Relaxed structures from a DFT study of these cases:
- a 2-atom Bi cluster on bare RuO2(110)
- a single Bi adatom on bare RuO2(110)
- a 3-atom Bi cluster on bare RuO2(110)
- a 4-atom Bi cluster on bare RuO2(110)
- a 5-atom Bi cluster on bare RuO2(110)
- a 6-atom Bi cluster on bare RuO2(110)

They can include metastable forms and reference structures, such as a clean host or a free molecule. Learned potentials proposed many of the starting structures, and made any amorphous part.

A slab (BiO72Ru36, net moment 5.1 μB), relaxed in PBEsol with the first 36 atoms held:
109
Lattice="11.253 0 0 -4.1649 10.4539 0 0 0 27.3" pbc="T T F"
O 0 0 2
O 8.684 1.742 2
O 6.114 3.484 2
O 3.544 5.227 2
O 0.975 6.969 2
O -1.595 8.711 2
O 2.367 0.725 3.229
Ru 4.342 0.871 3.229
Ru 9.968 0.871 3.229
O 6.316 1.017 3.229
O -0.202 2.467 3.229
Ru 1.772 2.613 3.229
Ru 7.399 2.613 3.229
O 3.747 2.759 3.229
O 8.481 4.21 3.229
Ru -0.797 4.356 3.229
Ru 4.829 4.356 3.229
O 1.177 4.502 3.229
O 5.912 5.952 3.229
Ru 2.259 6.098 3.229
Ru 7.886 6.098 3.229
O -1.393 6.244 3.229
O 3.342 7.694 3.229
Ru -0.31 7.84 3.229
Ru 5.316 7.84 3.229
O 7.291 7.986 3.229
O 0.772 9.437 3.229
Ru -2.88 9.582 3.229
Ru 2.747 9.582 3.229
O 4.721 9.728 3.229
O 0 0 4.457
O 8.684 1.742 4.457
O 6.114 3.484 4.457
O 3.544 5.227 4.457
O 0.975 6.969 4.457
O -1.595 8.711 4.457
O 4.339 0.862 5.107
O 1.771 2.614 5.109
O -0.799 4.354 5.107
O 7.883 6.097 5.107
O 5.313 7.838 5.108
O 2.747 9.578 5.109
Ru 5.619 -0.001 6.319
Ru 3.066 1.733 6.315
Ru 0.487 3.484 6.311
Ru -2.084 5.227 6.313
Ru 6.597 6.969 6.312
Ru 4.03 8.711 6.315
O 1.971 0.137 6.373
O 6.714 1.605 6.373
Ru 8.681 1.742 6.399
O -0.6 1.877 6.381
O 4.147 3.344 6.373
Ru 6.113 3.483 6.405
O 8.08 3.621 6.375
O 1.575 5.09 6.369
Ru 3.543 5.224 6.401
O 5.511 5.362 6.375
O -0.999 6.834 6.372
Ru 0.97 6.969 6.399
O 2.938 7.105 6.381
O 7.687 8.573 6.368
Ru -1.597 8.715 6.393
O 0.371 8.849 6.371
O 5.12 10.317 6.375
Ru -4.164 10.451 6.404
O 4.374 0.876 7.539
O 1.781 2.622 7.518
O -0.801 4.365 7.529
O 7.885 6.1 7.526
O 5.32 7.841 7.534
O 2.74 9.584 7.524
O 11.242 0.003 8.335
O 8.675 1.743 8.322
O 6.104 3.485 8.33
O 3.548 5.228 8.322
O 0.975 6.948 8.328
O -1.597 8.728 8.312
Ru 1.75 2.649 9.382
Ru -0.811 4.363 9.4
Ru 7.872 6.1 9.391
Ru 5.345 7.853 9.403
Ru 2.79 9.601 9.397
O 2.347 0.793 9.526
Ru 4.31 0.952 9.488
O -0.197 2.51 9.538
O 8.487 4.239 9.544
O -1.437 6.216 9.519
O 4.728 9.716 9.533
Ru 9.967 0.89 9.61
O 6.312 0.994 9.598
Ru 7.399 2.611 9.627
O 3.707 2.771 9.604
Ru 4.827 4.373 9.623
O 1.148 4.507 9.565
O 5.929 5.988 9.565
Ru 2.276 6.121 9.614
O 3.385 7.743 9.558
Ru -0.352 7.777 9.559
O 7.311 7.975 9.57
O 0.789 9.433 9.593
Ru -2.861 9.608 9.597
O 0.016 0.028 10.659
O 8.697 1.761 10.726
O 6.102 3.475 10.697
O 3.556 5.273 10.714
O 0.969 6.978 10.679
O -1.525 8.819 10.93
Bi 0.145 9.896 11.703

A slab (BiO72Ru36, net moment 9.6 μB), relaxed in r2SCAN+rVV10 with the first 36 atoms held:
109
Lattice="11.253 0 0 -4.1649 10.4539 0 0 0 27.3" pbc="T T F"
O 0 0 2
O 8.684 1.742 2
O 6.114 3.484 2
O 3.544 5.227 2
O 0.975 6.969 2
O -1.595 8.711 2
O 2.367 0.725 3.229
Ru 4.342 0.871 3.229
Ru 9.968 0.871 3.229
O 6.316 1.017 3.229
O -0.202 2.467 3.229
Ru 1.772 2.613 3.229
Ru 7.399 2.613 3.229
O 3.747 2.759 3.229
O 8.481 4.21 3.229
Ru -0.797 4.356 3.229
Ru 4.829 4.356 3.229
O 1.177 4.502 3.229
O 5.912 5.952 3.229
Ru 2.259 6.098 3.229
Ru 7.886 6.098 3.229
O -1.393 6.244 3.229
O 3.342 7.694 3.229
Ru -0.31 7.84 3.229
Ru 5.316 7.84 3.229
O 7.291 7.986 3.229
O 0.772 9.437 3.229
Ru -2.88 9.582 3.229
Ru 2.747 9.582 3.229
O 4.721 9.728 3.229
O 0 0 4.457
O 8.684 1.742 4.457
O 6.114 3.484 4.457
O 3.544 5.227 4.457
O 0.975 6.969 4.457
O -1.595 8.711 4.457
O 4.339 0.862 5.1
O 1.772 2.612 5.102
O -0.799 4.356 5.101
O 7.886 6.102 5.101
O 5.317 7.842 5.102
O 2.746 9.578 5.102
Ru 5.613 0.001 6.334
Ru 3.067 1.727 6.33
Ru 0.489 3.485 6.322
Ru -2.082 5.229 6.327
Ru 6.599 6.971 6.327
Ru 4.031 8.713 6.326
Ru 11.25 0.001 6.417
O 1.975 0.143 6.389
O 6.705 1.597 6.373
Ru 8.678 1.746 6.416
O -0.598 1.891 6.388
O 4.14 3.333 6.372
Ru 6.111 3.483 6.418
O 8.085 3.635 6.378
O 1.574 5.079 6.373
Ru 3.547 5.223 6.415
O 5.52 5.372 6.378
O -0.998 6.823 6.385
Ru 0.979 6.967 6.409
O 2.953 7.113 6.383
O 7.68 8.567 6.385
Ru -1.596 8.711 6.425
O 0.379 8.854 6.386
O 5.109 10.312 6.383
O 4.372 0.879 7.574
O 1.783 2.625 7.552
O -0.797 4.362 7.565
O 7.886 6.101 7.564
O 5.318 7.843 7.572
O 2.735 9.586 7.562
O 8.658 1.758 8.344
O 3.557 5.22 8.345
O 0.994 6.949 8.343
O -1.593 8.711 8.348
O 11.235 0.011 8.354
O 6.098 3.479 8.351
Ru 1.752 2.639 9.402
Ru -0.806 4.361 9.421
Ru 7.87 6.102 9.417
Ru 5.339 7.853 9.428
Ru 2.793 9.601 9.417
Ru 4.31 0.936 9.531
O 2.337 0.773 9.557
O -0.198 2.505 9.598
O 8.483 4.24 9.609
O 1.159 4.5 9.624
O 5.93 5.981 9.625
O -1.424 6.225 9.579
O 3.384 7.727 9.633
Ru -0.319 7.753 9.57
O 7.307 7.989 9.633
Ru -2.894 9.622 9.61
O 4.723 9.729 9.592
Ru 9.953 0.902 9.668
O 6.307 0.999 9.671
Ru 7.388 2.622 9.677
O 3.709 2.771 9.681
Ru 4.83 4.366 9.681
Ru 2.292 6.096 9.686
O 0.801 9.418 9.698
O 11.227 0.048 10.757
O 8.677 1.778 10.803
O 6.105 3.491 10.811
O 3.566 5.246 10.82
O 1.001 6.927 10.772
O -1.526 8.808 10.918
Bi 0.079 9.88 11.767

A slab (BiO72Ru36, net moment 6.3 μB), relaxed in RPBE with the first 36 atoms held:
109
Lattice="11.253 0 0 -4.1649 10.4539 0 0 0 27.3" pbc="T T F"
O 0 0 2
O 8.684 1.742 2
O 6.114 3.484 2
O 3.544 5.227 2
O 0.975 6.969 2
O -1.595 8.711 2
O 2.367 0.725 3.229
Ru 4.342 0.871 3.229
Ru 9.968 0.871 3.229
O 6.316 1.017 3.229
O -0.202 2.467 3.229
Ru 1.772 2.613 3.229
Ru 7.399 2.613 3.229
O 3.747 2.759 3.229
O 8.481 4.21 3.229
Ru -0.797 4.356 3.229
Ru 4.829 4.356 3.229
O 1.177 4.502 3.229
O 5.912 5.952 3.229
Ru 2.259 6.098 3.229
Ru 7.886 6.098 3.229
O -1.393 6.244 3.229
O 3.342 7.694 3.229
Ru -0.31 7.84 3.229
Ru 5.316 7.84 3.229
O 7.291 7.986 3.229
O 0.772 9.437 3.229
Ru -2.88 9.582 3.229
Ru 2.747 9.582 3.229
O 4.721 9.728 3.229
O 0 0 4.457
O 8.684 1.742 4.457
O 6.114 3.484 4.457
O 3.544 5.227 4.457
O 0.975 6.969 4.457
O -1.595 8.711 4.457
O 4.342 0.864 5.144
O 1.773 2.614 5.146
O -0.799 4.353 5.144
O 7.882 6.097 5.144
O 5.311 7.838 5.145
O 2.748 9.58 5.147
Ru 5.618 0.004 6.4
O 1.973 0.141 6.438
O 6.713 1.602 6.445
Ru 3.071 1.73 6.393
O 4.145 3.341 6.446
Ru 0.488 3.484 6.384
O 8.083 3.624 6.447
O 1.571 5.089 6.441
Ru 9.169 5.226 6.387
O 5.512 5.365 6.446
O -1.001 6.83 6.438
Ru 6.596 6.968 6.386
O 7.686 8.568 6.435
Ru 4.029 8.711 6.391
O 0.375 8.853 6.435
O 5.119 10.313 6.447
Ru 8.683 1.742 6.477
O -0.597 1.878 6.451
Ru 6.113 3.483 6.484
Ru 3.542 5.225 6.48
Ru 0.968 6.971 6.476
O 2.94 7.108 6.452
Ru -1.595 8.715 6.46
Ru -4.162 10.449 6.48
O 1.783 2.62 7.635
O -0.802 4.362 7.649
O 7.882 6.097 7.646
O 4.373 0.871 7.667
O 5.32 7.839 7.656
O 2.734 9.581 7.651
O 8.678 1.739 8.444
O 3.542 5.232 8.445
O -1.583 8.729 8.416
O 6.103 3.48 8.452
O 0.966 6.965 8.452
O 7.087 10.447 8.454
Ru 1.752 2.642 9.526
Ru -0.813 4.361 9.55
Ru 7.869 6.095 9.538
Ru 5.343 7.848 9.556
Ru 2.783 9.6 9.551
O 2.348 0.782 9.693
Ru 4.312 0.937 9.677
O -0.197 2.501 9.708
O 8.485 4.233 9.718
O 1.147 4.502 9.735
O 5.923 5.978 9.743
O -1.442 6.218 9.683
O 3.379 7.737 9.734
Ru -0.365 7.794 9.742
O 4.728 9.714 9.692
Ru 9.973 0.88 9.777
O 6.313 0.992 9.785
Ru 7.398 2.608 9.809
O 3.707 2.768 9.772
Ru 4.822 4.366 9.798
Ru 2.265 6.118 9.789
O 7.315 7.968 9.75
Ru -2.843 9.591 9.77
O 0.792 9.43 9.867
O 0.023 0.01 10.861
O 8.705 1.758 10.935
O 6.105 3.476 10.923
O 3.543 5.264 10.925
O 0.941 6.958 10.884
O -1.536 8.813 11.203
Bi 0.098 9.97 12.004

A slab (Bi2O72Ru36, net moment 3.1 μB), relaxed in PBEsol with the first 36 atoms held:
110
Lattice="11.253 0 0 -4.1649 10.4539 0 0 0 27.3" pbc="T T F"
O 0 0 2
O 8.684 1.742 2
O 6.114 3.484 2
O 3.544 5.227 2
O 0.975 6.969 2
O -1.595 8.711 2
O 2.367 0.725 3.229
Ru 4.342 0.871 3.229
Ru 9.968 0.871 3.229
O 6.316 1.017 3.229
O -0.202 2.467 3.229
Ru 1.772 2.613 3.229
Ru 7.399 2.613 3.229
O 3.747 2.759 3.229
O 8.481 4.21 3.229
Ru -0.797 4.356 3.229
Ru 4.829 4.356 3.229
O 1.177 4.502 3.229
O 5.912 5.952 3.229
Ru 2.259 6.098 3.229
Ru 7.886 6.098 3.229
O -1.393 6.244 3.229
O 3.342 7.694 3.229
Ru -0.31 7.84 3.229
Ru 5.316 7.84 3.229
O 7.291 7.986 3.229
O 0.772 9.437 3.229
Ru -2.88 9.582 3.229
Ru 2.747 9.582 3.229
O 4.721 9.728 3.229
O 0 0 4.457
O 8.684 1.742 4.457
O 6.114 3.484 4.457
O 3.544 5.227 4.457
O 0.975 6.969 4.457
O -1.595 8.711 4.457
O 4.339 0.865 5.111
O 1.767 2.607 5.108
O -0.8 4.351 5.109
O 7.883 6.09 5.108
O 5.311 7.836 5.11
O 2.743 9.577 5.111
Ru 3.053 1.74 6.313
Ru 0.485 3.48 6.316
Ru 9.168 5.222 6.316
Ru 6.6 6.964 6.312
Ru 4.022 8.713 6.322
Ru 1.467 10.446 6.321
O 1.968 0.131 6.38
O 6.715 1.6 6.37
Ru 8.681 1.738 6.406
O -0.605 1.875 6.381
O 4.142 3.343 6.364
Ru 6.111 3.479 6.394
O 8.08 3.616 6.379
O 1.572 5.085 6.368
Ru 3.539 5.221 6.4
O 5.508 5.36 6.38
O -0.996 6.826 6.367
Ru 0.973 6.965 6.391
O 2.94 7.103 6.38
O 7.688 8.569 6.365
Ru -1.598 8.704 6.4
O 0.372 8.845 6.381
O 5.116 10.314 6.369
Ru 7.085 10.449 6.393
O 4.343 0.872 7.519
O 1.771 2.618 7.536
O -0.8 4.35 7.533
O 7.891 6.098 7.535
O 5.318 7.841 7.518
O 2.757 9.6 7.553
O 8.67 1.721 8.329
O 6.106 3.462 8.314
O 3.539 5.189 8.328
O 0.965 6.954 8.314
O -1.628 8.692 8.328
O 7.072 10.437 8.314
Ru 4.324 0.863 9.38
Ru 1.757 2.611 9.402
Ru -0.81 4.335 9.393
Ru 7.89 6.082 9.402
Ru 5.317 7.819 9.379
O 2.37 0.747 9.533
O -0.196 2.473 9.549
O 8.486 4.217 9.55
O 5.932 5.961 9.533
O 3.363 7.678 9.489
O 0.75 9.449 9.49
Ru 2.735 9.562 9.478
Ru 9.969 0.836 9.62
O 6.27 0.983 9.581
Ru 7.367 2.6 9.62
O 3.72 2.723 9.56
Ru 4.839 4.334 9.613
O 1.139 4.482 9.57
Ru 2.25 6.091 9.588
O -1.397 6.2 9.569
Ru -0.313 7.827 9.588
O 7.268 7.947 9.56
Ru -2.903 9.583 9.613
O 4.709 9.672 9.579
O 8.661 1.708 10.66
O 3.544 5.226 10.651
O -1.596 8.708 10.651
O 0.006 -0.001 10.756
O 6.112 3.489 10.755
O 1.042 7.067 10.889
Bi 2.094 8.643 12.067
Bi 1.252 7.998 14.572

A slab (Bi2O72Ru36, net moment 5 μB), relaxed in PBEsol with the first 36 atoms held:
110
Lattice="11.253 0 0 -4.1649 10.4539 0 0 0 27.3" pbc="T T F"
O 0 0 2
O 8.684 1.742 2
O 6.114 3.484 2
O 3.544 5.227 2
O 0.975 6.969 2
O -1.595 8.711 2
O 2.367 0.725 3.229
Ru 4.342 0.871 3.229
Ru 9.968 0.871 3.229
O 6.316 1.017 3.229
O -0.202 2.467 3.229
Ru 1.772 2.613 3.229
Ru 7.399 2.613 3.229
O 3.747 2.759 3.229
O 8.481 4.21 3.229
Ru -0.797 4.356 3.229
Ru 4.829 4.356 3.229
O 1.177 4.502 3.229
O 5.912 5.952 3.229
Ru 2.259 6.098 3.229
Ru 7.886 6.098 3.229
O -1.393 6.244 3.229
O 3.342 7.694 3.229
Ru -0.31 7.84 3.229
Ru 5.316 7.84 3.229
O 7.291 7.986 3.229
O 0.772 9.437 3.229
Ru -2.88 9.582 3.229
Ru 2.747 9.582 3.229
O 4.721 9.728 3.229
O 0 0 4.457
O 8.684 1.742 4.457
O 6.114 3.484 4.457
O 3.544 5.227 4.457
O 0.975 6.969 4.457
O -1.595 8.711 4.457
O 4.346 0.879 5.109
O 1.778 2.621 5.109
O -0.789 4.362 5.109
O 7.897 6.11 5.107
O 5.323 7.855 5.107
O 2.75 9.592 5.109
Ru 5.629 0.004 6.315
Ru 3.061 1.747 6.317
Ru 0.491 3.488 6.315
Ru -2.087 5.242 6.317
Ru 6.609 6.981 6.316
Ru 4.047 8.713 6.317
Ru 0.005 0.005 6.396
O 1.973 0.143 6.365
O 6.72 1.614 6.385
Ru 8.687 1.753 6.399
O -0.598 1.884 6.365
O 4.151 3.355 6.381
Ru 6.117 3.495 6.402
O 8.084 3.632 6.361
O 1.582 5.097 6.385
Ru 3.553 5.234 6.402
O 5.519 5.372 6.36
O -0.99 6.84 6.384
Ru 0.984 6.976 6.399
O 2.952 7.111 6.361
O 7.693 8.579 6.377
Ru -1.591 8.717 6.396
O 0.377 8.853 6.365
O 5.126 10.323 6.384
O 4.336 0.87 7.536
O 1.774 2.608 7.536
O -0.803 4.349 7.523
O 7.867 6.077 7.528
O 5.304 7.815 7.528
O 2.743 9.575 7.523
O 0.008 0.034 8.32
O 8.685 1.797 8.326
O 6.13 3.521 8.325
O 3.572 5.255 8.325
O 1.025 6.991 8.326
O -1.566 8.731 8.32
Ru 4.342 0.89 9.4
Ru 1.79 2.621 9.4
Ru -0.776 4.356 9.39
O 7.299 7.999 9.441
Ru 2.739 9.602 9.39
O 6.296 1.009 9.534
O 1.177 4.48 9.534
Ru 7.901 6.109 9.5
O -1.37 6.22 9.482
Ru 5.322 7.858 9.501
Ru -2.876 9.588 9.542
O 4.691 9.741 9.482
O 2.378 0.741 9.588
Ru 9.953 0.887 9.571
O -0.168 2.481 9.578
Ru 7.402 2.639 9.622
O 3.742 2.752 9.555
O 8.522 4.253 9.628
Ru 4.852 4.389 9.635
Ru 2.283 6.11 9.622
O 3.367 7.748 9.628
Ru -0.289 7.831 9.571
O 0.772 9.473 9.578
O 5.948 6.005 9.669
O 8.662 1.719 10.675
O 6.121 3.494 10.721
O 3.55 5.237 10.72
O 0.962 6.94 10.675
O -1.69 8.57 10.809
O 6.992 10.313 10.809
Bi -2.726 7.095 12.035
Bi 6.005 8.805 12.036

A slab (Bi2O72Ru36, net moment 1.8 μB), relaxed in PBEsol with the first 36 atoms held:
110
Lattice="11.253 0 0 -4.1649 10.4539 0 0 0 27.3" pbc="T T F"
O 0 0 2
O 8.684 1.742 2
O 6.114 3.484 2
O 3.544 5.227 2
O 0.975 6.969 2
O -1.595 8.711 2
O 2.367 0.725 3.229
Ru 4.342 0.871 3.229
Ru 9.968 0.871 3.229
O 6.316 1.017 3.229
O -0.202 2.467 3.229
Ru 1.772 2.613 3.229
Ru 7.399 2.613 3.229
O 3.747 2.759 3.229
O 8.481 4.21 3.229
Ru -0.797 4.356 3.229
Ru 4.829 4.356 3.229
O 1.177 4.502 3.229
O 5.912 5.952 3.229
Ru 2.259 6.098 3.229
Ru 7.886 6.098 3.229
O -1.393 6.244 3.229
O 3.342 7.694 3.229
Ru -0.31 7.84 3.229
Ru 5.316 7.84 3.229
O 7.291 7.986 3.229
O 0.772 9.437 3.229
Ru -2.88 9.582 3.229
Ru 2.747 9.582 3.229
O 4.721 9.728 3.229
O 0 0 4.457
O 8.684 1.742 4.457
O 6.114 3.484 4.457
O 3.544 5.227 4.457
O 0.975 6.969 4.457
O -1.595 8.711 4.457
O 4.33 0.859 5.107
O 1.765 2.607 5.109
O -0.802 4.349 5.108
O 7.882 6.091 5.109
O 5.314 7.831 5.109
O 2.74 9.568 5.107
Ru 3.062 1.727 6.316
Ru 0.485 3.482 6.314
Ru 9.168 5.223 6.317
Ru 6.6 6.965 6.315
Ru 4.017 8.71 6.316
Ru 1.454 10.443 6.315
O 1.965 0.129 6.384
O 6.709 1.596 6.362
Ru 8.676 1.736 6.403
O -0.607 1.873 6.385
O 4.145 3.337 6.363
Ru 6.111 3.475 6.403
O 8.078 3.615 6.381
O 1.573 5.085 6.365
Ru 3.542 5.216 6.401
O 5.509 5.355 6.384
O -0.997 6.826 6.366
Ru 0.972 6.964 6.397
O 2.938 7.1 6.383
O 7.686 8.57 6.365
Ru -1.598 8.705 6.4
O 0.37 8.845 6.376
O 5.111 10.312 6.363
Ru 7.08 10.447 6.401
O 4.362 0.893 7.526
O 1.778 2.62 7.523
O -0.799 4.361 7.536
O 7.893 6.1 7.537
O 5.321 7.848 7.523
O 2.759 9.607 7.527
O 8.655 1.717 8.326
O 6.097 3.451 8.325
O 3.542 5.173 8.328
O 0.97 6.938 8.32
O -1.621 8.696 8.324
O 7.042 10.433 8.329
Ru 1.752 2.616 9.39
Ru -0.814 4.35 9.399
Ru 7.888 6.08 9.4
Ru 5.326 7.822 9.39
O 0.765 9.425 9.442
O 2.346 0.752 9.484
Ru 4.329 0.861 9.499
O -0.202 2.491 9.531
O 5.934 5.962 9.535
O 3.374 7.685 9.483
Ru -0.309 7.835 9.544
Ru 2.743 9.568 9.499
Ru 9.943 0.864 9.622
Ru 7.379 2.581 9.636
O 3.708 2.718 9.627
O 8.487 4.218 9.553
Ru 4.832 4.329 9.62
O 1.144 4.49 9.581
Ru 2.275 6.085 9.575
O -1.402 6.23 9.587
O 7.291 7.951 9.575
Ru -2.901 9.595 9.573
O 4.698 9.678 9.627
O 6.282 0.966 9.668
O 0.012 0.032 10.675
O 8.677 1.735 10.733
O 6.111 3.476 10.726
O 3.567 5.25 10.67
O 1.075 7.112 10.818
O -1.497 8.853 10.808
Bi 2.063 8.623 12.037
Bi -0.463 10.329 12.035

A slab (Bi2O72Ru36, net moment 1.7 μB), relaxed in PBEsol with the first 36 atoms held:
110
Lattice="11.253 0 0 -4.1649 10.4539 0 0 0 27.3" pbc="T T F"
O 0 0 2
O 8.684 1.742 2
O 6.114 3.484 2
O 3.544 5.227 2
O 0.975 6.969 2
O -1.595 8.711 2
O 2.367 0.725 3.229
Ru 4.342 0.871 3.229
Ru 9.968 0.871 3.229
O 6.316 1.017 3.229
O -0.202 2.467 3.229
Ru 1.772 2.613 3.229
Ru 7.399 2.613 3.229
O 3.747 2.759 3.229
O 8.481 4.21 3.229
Ru -0.797 4.356 3.229
Ru 4.829 4.356 3.229
O 1.177 4.502 3.229
O 5.912 5.952 3.229
Ru 2.259 6.098 3.229
Ru 7.886 6.098 3.229
O -1.393 6.244 3.229
O 3.342 7.694 3.229
Ru -0.31 7.84 3.229
Ru 5.316 7.84 3.229
O 7.291 7.986 3.229
O 0.772 9.437 3.229
Ru -2.88 9.582 3.229
Ru 2.747 9.582 3.229
O 4.721 9.728 3.229
O 0 0 4.457
O 8.684 1.742 4.457
O 6.114 3.484 4.457
O 3.544 5.227 4.457
O 0.975 6.969 4.457
O -1.595 8.711 4.457
O 4.332 0.86 5.107
O 1.765 2.608 5.109
O -0.802 4.349 5.108
O 7.882 6.091 5.108
O 5.314 7.83 5.109
O 2.74 9.568 5.107
Ru 3.061 1.727 6.316
Ru 0.484 3.481 6.315
Ru 9.168 5.222 6.316
Ru 6.599 6.965 6.314
Ru 4.016 8.709 6.316
Ru 1.454 10.442 6.315
O 1.965 0.129 6.387
O 6.709 1.596 6.359
Ru 8.676 1.735 6.403
O -0.608 1.872 6.385
O 4.144 3.337 6.365
Ru 6.111 3.474 6.402
O 8.078 3.614 6.382
O 1.573 5.085 6.366
Ru 3.541 5.215 6.4
O 5.508 5.355 6.385
O -0.998 6.826 6.368
Ru 0.97 6.963 6.399
O 2.937 7.1 6.386
O 7.686 8.57 6.367
Ru -1.599 8.706 6.397
O 0.371 8.844 6.376
O 5.111 10.312 6.363
Ru 7.079 10.447 6.401
O 4.361 0.892 7.527
O 1.778 2.621 7.523
O -0.798 4.362 7.536
O 7.892 6.099 7.536
O 5.321 7.848 7.523
O 2.759 9.608 7.527
O 8.658 1.714 8.325
O 6.099 3.448 8.326
O 3.542 5.174 8.328
O 0.968 6.936 8.324
O -1.625 8.694 8.32
O 7.04 10.434 8.328
Ru 1.752 2.616 9.39
Ru -0.815 4.35 9.4
Ru 7.887 6.08 9.399
Ru 5.327 7.822 9.39
O 0.763 9.425 9.44
O 2.347 0.752 9.483
Ru 4.329 0.861 9.496
O -0.202 2.491 9.531
O 5.933 5.961 9.53
O 3.375 7.684 9.484
Ru -0.315 7.838 9.544
Ru 2.743 9.567 9.498
Ru 9.944 0.863 9.62
Ru 7.375 2.584 9.635
O 3.708 2.719 9.622
O 8.486 4.219 9.554
Ru 4.832 4.329 9.622
O 1.144 4.489 9.578
Ru 2.278 6.083 9.572
O -1.402 6.23 9.587
O 7.292 7.951 9.581
Ru -2.898 9.593 9.573
O 4.697 9.677 9.624
O 6.282 0.966 9.666
O 0.015 0.032 10.672
O 8.676 1.737 10.724
O 6.11 3.476 10.735
O 3.569 5.249 10.673
O 1.072 7.113 10.81
O -1.498 8.856 10.814
Bi 2.062 8.619 12.032
Bi -0.457 10.331 12.034

A slab (Bi2O72Ru36, net moment 8.7 μB), relaxed in r2SCAN+rVV10 with the first 36 atoms held:
110
Lattice="11.253 0 0 -4.1649 10.4539 0 0 0 27.3" pbc="T T F"
O 0 0 2
O 8.684 1.742 2
O 6.114 3.484 2
O 3.544 5.227 2
O 0.975 6.969 2
O -1.595 8.711 2
O 2.367 0.725 3.229
Ru 4.342 0.871 3.229
Ru 9.968 0.871 3.229
O 6.316 1.017 3.229
O -0.202 2.467 3.229
Ru 1.772 2.613 3.229
Ru 7.399 2.613 3.229
O 3.747 2.759 3.229
O 8.481 4.21 3.229
Ru -0.797 4.356 3.229
Ru 4.829 4.356 3.229
O 1.177 4.502 3.229
O 5.912 5.952 3.229
Ru 2.259 6.098 3.229
Ru 7.886 6.098 3.229
O -1.393 6.244 3.229
O 3.342 7.694 3.229
Ru -0.31 7.84 3.229
Ru 5.316 7.84 3.229
O 7.291 7.986 3.229
O 0.772 9.437 3.229
Ru -2.88 9.582 3.229
Ru 2.747 9.582 3.229
O 4.721 9.728 3.229
O 0 0 4.457
O 8.684 1.742 4.457
O 6.114 3.484 4.457
O 3.544 5.227 4.457
O 0.975 6.969 4.457
O -1.595 8.711 4.457
O 4.332 0.861 5.097
O 1.766 2.609 5.099
O -0.802 4.35 5.1
O 7.883 6.091 5.1
O 5.314 7.832 5.099
O 2.741 9.57 5.097
Ru 3.065 1.723 6.328
Ru 0.487 3.482 6.323
Ru 9.168 5.223 6.325
Ru 6.599 6.968 6.323
Ru 4.011 8.712 6.329
Ru 1.451 10.438 6.332
O 1.967 0.14 6.396
O 6.702 1.586 6.361
Ru 8.674 1.736 6.423
O -0.602 1.887 6.394
O 4.141 3.328 6.368
Ru 6.112 3.473 6.423
O 8.086 3.626 6.389
O 1.572 5.073 6.377
Ru 3.546 5.215 6.418
O 5.521 5.366 6.393
O -1.005 6.815 6.374
Ru 0.97 6.96 6.417
O 2.946 7.106 6.397
O 7.676 8.564 6.377
Ru -1.602 8.704 6.416
O 0.374 8.849 6.387
O 5.104 10.305 6.367
Ru 7.077 10.451 6.418
O 4.363 0.9 7.558
O 1.785 2.626 7.556
O -0.795 4.362 7.571
O 7.891 6.102 7.57
O 5.323 7.857 7.556
O 2.766 9.613 7.558
O 0.958 6.933 8.338
O -1.623 8.683 8.338
O 8.647 1.719 8.354
O 6.106 3.442 8.354
O 3.556 5.175 8.353
O 7.037 10.445 8.352
Ru 1.759 2.618 9.407
Ru -0.807 4.357 9.421
Ru 7.891 6.09 9.421
Ru 5.326 7.829 9.407
O 0.766 9.427 9.448
O 2.338 0.745 9.523
Ru 4.332 0.865 9.533
O 3.371 7.674 9.522
Ru 2.744 9.571 9.533
O -0.205 2.496 9.603
O 8.489 4.221 9.627
O 1.159 4.499 9.64
O 5.939 5.959 9.603
Ru 2.289 6.077 9.606
Ru -0.308 7.844 9.563
O 7.295 7.969 9.64
Ru -2.911 9.602 9.606
Ru 9.938 0.874 9.691
O 6.293 0.982 9.732
Ru 7.384 2.591 9.701
O 3.722 2.729 9.704
Ru 4.843 4.329 9.691
O -1.395 6.241 9.678
O 4.702 9.694 9.704
O -0.011 0.048 10.768
O 8.671 1.749 10.832
O 6.126 3.475 10.832
O 3.592 5.235 10.768
O 1.073 7.102 10.861
O -1.508 8.852 10.862
Bi 2.052 8.603 12.08
Bi -0.475 10.317 12.081
